| formula | system | theory | remark | reaction barrier with respect to the adsorbed initial state [eV] | saddle-point energy relative to the reactant asymptote [eV] | reverse activation energy relative to the adsorbed products [eV] | overall barrier for reaction and desorption, taken as the largest uphill energy difference from any earlier to any later state [eV] |
|---|---|---|---|---|---|---|---|
| α-cristobalite SiO2(101) with a single-silanol surface concentration of 4.9 × 10¹⁴ cm⁻² | reaction O-NbF4* + H2O → O-NbF3(OH)* + HF (co-reactant's ligand exchange; following O-H* + NbF5 → O-NbF4* + HF; the grafted Nb is bonded to one O and one OH of the surface), 1.63 nm² cell | HSE06-D3(BJ)//r²SCAN+rVV10 with a ωB97M-V cluster correction | r2SCAN+rVV10 missed its lab check on barriers | 0.89 | 0.03 | 0.03 | 1.29 |